When ZrVSi$_2$ (#123) is calculated with DFT (PBEsol) (remark: without LO-TO splitting), the highest zone-center phonon is 449 cm⁻¹.
When ZrW$_3$Al$_2$C$_2$ (#156) is calculated with PET-OMat-S (machine-learned potential), the shear modulus (Hill average) is 94.28 GPa, the Young's modulus (Hill average) is 240.6 GPa, the elastic constant C11 is 285.0 GPa, the elastic constant C12 is 101.5 GPa, the elastic constant C13 is 140.1 GPa and the elastic constant C33 is 277.3 GPa.
When antifluorite Na$_2$Se (#225) (at 2 GPa) is calculated with DFT (PBEsol), the Poisson's ratio (Hill average) is 0.296, the longitudinal speed of sound in a polycrystal is 4.389 km/s, the transverse speed of sound in a polycrystal is 2.363 km/s and the elastic Debye temperature is 272.0 K.
When B2 MgHg is calculated with DFT-LDA, the density of states within about 0.2 eV of the Fermi level is 0.333 states/eV per atom and the mean Fermi velocity is 14.09 10⁵ m/s.